Computed values

When MoI4 adsorbed on Si-terminated tetragonal MoSi2(112) precovered with 4.0 N(CH3)2 per nm² (1.24 nm² cell) is calculated with rev-vdW-DF2 (remark: it may split as it lands), the shortest adsorbate-to-substrate I–Si bond distance is 3.05 Å and the maximum Mo–I bond distance in the adsorbate is 2.64 Å.